First-principles data

Au on Zr's site in amorphous Ni50Zr50, mean over sites / RPBE on r²SCAN geometries (remark: not checked against measurements; a learned potential made the glass; only 1 site gave a value; sites were chosen for an easy hop of the host's atom) / binding energy to a neighbouring Zr vacancy (positive if they attract) -0.14 eV / barrier to hop into a neighbouring Zr vacancy 0.49 eV
amorphous Ru50Zr50 with one Zr atom replaced by Cu, mean value over the sites sampled / RPBE on r²SCAN geometries (remark: not checked against measurements; a learned potential made the glass; only 1 site gave a value; sites were chosen for an easy hop of the host's atom) / binding energy to a neighbouring Zr vacancy (positive if they attract) -0.12 eV / barrier to hop into a neighbouring Zr vacancy 0.31 eV
amorphous ZrB2 with one Zr atom replaced by Ir, mean value over the sites sampled / PBEsol on r²SCAN geometries (remark: not checked against measurements; a learned potential made the glass; some hops don't start from their lowest state; some hops differ from the host atom's; sites were chosen for an easy hop of the host's atom) / binding energy to a neighbouring Zr vacancy (positive if they attract) 0.20 eV / activation energy of the vacancy hop relative to Zr's own (barrier difference less binding) -0.07 eV